Computed values

| formula | case | method | remark | 0 K thermochemical limit for the reaction [eV] |
|---|---|---|---|---|
| the gas-phase ion-pair formation e⁻ + GaF3(OMe2) → GaF2(OMe2)⁺ + F⁻ + e⁻ | - | PBE0-D3(BJ)//ωB97X-D3(BJ) | not checked against measurements | 9.25 |
| fragmentation of an isolated GaH(OH)2 molecule into GaH(OH)⁻ and OH upon electron attachment | - | r2SCAN-D4//ωB97X-D3(BJ) | not checked against measurements | 3.00 |
| gas-phase ion-pair formation e⁻ + Zn(OtBu)2 → Zn(OtBu)⁻ + OtBu⁺ (rearranged) + e⁻ | - | PBE0-D3(BJ)//ωB97X-D3(BJ) | not checked against measurements | 7.82 |
| Cl-loss channel forming InCl(PH3)⁻ in DEA to gaseous InCl2(PH3) | - | CCSD(T)//ωB97X-D3(BJ) | not checked against measurements | 1.66 |
| gas-phase ionizing electron–Rh(O2CH)3 collision yielding Rh(O2CH)2 + O2CH⁺ + 2e (fragment ion rearranged) | - | ωB97M-V//ωB97X-D3(BJ) | not checked against measurements | 10.39 |
| ClF2⁺ + F + 2e⁻ channel in electron ionization of gaseous ClF3 | - | CCSD(T)//ωB97X-D3(BJ) | not checked against measurements | 12.67 |
| electron-induced loss of a singly charged oxygen cation from gas-phase HNCO leaving neutral HNC and 2 free electrons | parent molecule: isocyanic acid | B2GP-PLYP-D3(BJ)//ωB97X-D3(BJ) | this method's mean absolute error is over its lab check's limit | 19.43 |
| I-loss channel forming ZnF⁻ in DEA to gaseous ZnFI | - | B2GP-PLYP-D3(BJ)//ωB97X-D3(BJ) | not checked against measurements | 1.31 |
| the gas-phase dissociative electron attachment e⁻ + CF2Br → CF2 + Br⁻ | - | CCSD(T)//ωB97X-D3(BJ) | not checked against measurements | -1.95 |
| gas-phase dissociative electron attachment e⁻ + SiF3(NHMe) → SiF2(NHMe) + F⁻ | - | B2GP-PLYP-D3(BJ)//ωB97X-D3(BJ) | not checked against measurements | 3.60 |
| the gas-phase dissociative ionization e⁻ + WF5(OSiMe3) → WF4(OSiMe3)⁺ + F + 2 e⁻ | - | B2GP-PLYP-D3(BJ)//ωB97X-D3(BJ) | not checked against measurements | 12.28 |
| gas-phase dissociative ionization e⁻ + CoH(chd) → Co(chd)⁺ + H + 2 e⁻ | chd: 1,3-cyclohexadiene | ωB97M-V//ωB97X-D3(BJ) | not checked against measurements | 8.78 |
| the gas-phase dissociative ionization e⁻ + AlH2(NH3) → AlH2 + NH3⁺ + 2 e⁻ | - | CCSD(T)//ωB97X-D3(BJ) | not checked against measurements | 11.12 |
| gas-phase ion-pair formation e⁻ + Ta(O)Me2 → Ta(O)Me⁺ + CH3⁻ + e⁻ | - | CCSD(T)//ωB97X-D3(BJ) | not checked against measurements | 10.54 |
| gas-phase dissociative ionization e⁻ + RhCp(CO)(NMe3) → RhCp(NMe3) + CO⁺ + 2 e⁻ | - | r2SCAN-D4//ωB97X-D3(BJ) | not checked against measurements | 16.37 |
| electron-induced loss of a singly charged bromine cation from gas-phase WBr3 leaving neutral WBr2 and 2 free electrons | - | CCSD(T)//ωB97X-D3(BJ) | not checked against measurements | 15.40 |
| the gas-phase ion-pair formation e⁻ + SiMe2(tBu) → SiMe2⁻ + tBu⁺ + e⁻ | - | ωB97M-V//ωB97X-D3(BJ) | not checked against measurements | 8.44 |
| NH2⁺ + I + 2e⁻ channel in electron ionization of gaseous NH2I | - | ωB97M-V//ωB97X-D3(BJ) | not checked against measurements | 12.87 |
| gas-phase dissociative electron attachment e⁻ + SiF3(NHMe) → SiF3 + NHMe⁻ | - | r2SCAN-D4//ωB97X-D3(BJ) | not checked against measurements | 4.21 |
| the gas-phase ion-pair formation e⁻ + Co(CO)(NO)(N2) → Co(CO)(NO)⁻ + N2⁺ + e⁻ | - | B2GP-PLYP-D3(BJ)//ωB97X-D3(BJ) | not checked against measurements | 14.88 |
| gas-phase dissociative ionization e⁻ + GaMe2(NH3) → GaMe2 + NH3⁺ + 2 e⁻ | - | ωB97M-V//ωB97X-D3(BJ) | not checked against measurements | 10.65 |
| the gas-phase ion-pair formation e⁻ + SiMe2I2 → SiMe2I⁺ + I⁻ + e⁻ | - | ωB97M-V//ωB97X-D3(BJ) | not checked against measurements | 6.89 |
| fragmentation of an isolated ScCl2(SH) molecule into ScCl2⁻ and SH upon electron attachment | - | CCSD(T)//ωB97X-D3(BJ) | not checked against measurements; spin-contaminated | 2.48 |
| gas-phase dissociative ionization e⁻ + CH2OMe → HCHO⁺ + CH3 + 2 e⁻ | parent molecule: methoxymethyl radical | PBE0-D3(BJ)//ωB97X-D3(BJ) | not checked against measurements | 11.18 |
| the gas-phase dissociative electron attachment e⁻ + IrH(CO) → IrH⁻ + CO | - | CCSD(T)//ωB97X-D3(BJ) | not checked against measurements | 1.03 |
| gas-phase dissociative ionization e⁻ + SnMe3(OMe) → SnMe3 + OCH3⁺ (rearranged) + 2 e⁻ | - | PBE0-D3(BJ)//ωB97X-D3(BJ) | not checked against measurements | 10.67 |
| gas-phase dissociative electron attachment e⁻ + Sn(nBu)Cl2 → SnCl2 + nBu⁻ | - | r2SCAN-D4//ωB97X-D3(BJ) | not checked against measurements | 1.02 |
| F-loss channel forming LuO⁻ in DEA to gaseous LuOF | - | ωB97M-V//ωB97X-D3(BJ) | not checked against measurements | 4.11 |
| electron-induced heterolytic cleavage HNC → NH⁻ + C⁺ in the gas phase | parent molecule: hydrogen isocyanide | r2SCAN-D4//ωB97X-D3(BJ) | not checked against measurements | 20.21 |
| CrI2 + I⁻ channel of DEA to gaseous CrI3 | - | PBE0-D3(BJ)//ωB97X-D3(BJ) | not checked against measurements | -1.35 |
| O-loss channel forming CoH2⁻ in DEA to gaseous Co(O)H2 | - | PBE0-D3(BJ)//ωB97X-D3(BJ) | not checked against measurements; the double hybrid and the other functionals disagree; a species has a lower, rearranged form; the neutral has a lower form | 1.39 |
| the gas-phase dissociative electron attachment e⁻ + Rh(OMe) → Rh⁻ + OCH3 | - | ωB97M-V//ωB97X-D3(BJ) | not checked against measurements; an atom's spin-orbit lowering may be too small | 1.67 |